{"compound": "rearranged form of amorphous Si3N4 with NH2 and NH, then modified (added HCl: 0.9 per nm²)", "system": "recoil ejection of Cl from the surface, kick along the outward normal to the Cl atom, which has 1 Cl-Si bond to the surface and lies 0.42 Å below the highest atom, 1.16 nm² cell at 0 K, one trajectory after a recoil of 6.127 eV", "method": "r2SCAN molecular dynamics", "remark": "the fragment may still share charge with the slab where its flight was stopped; a learned potential made the glass", "normal translational energy En of Cl at time 10.3 fs [eV]": 5.07, "normal translational energy En of Cl at time 19.3 fs [eV]": 3.98, "normal translational energy En of Cl at time 31.3 fs [eV]": 2.97, "normal translational energy En of Cl at time 44.8 fs [eV]": 2.26, "normal translational energy En of Cl at time 59.8 fs [eV]": 1.86}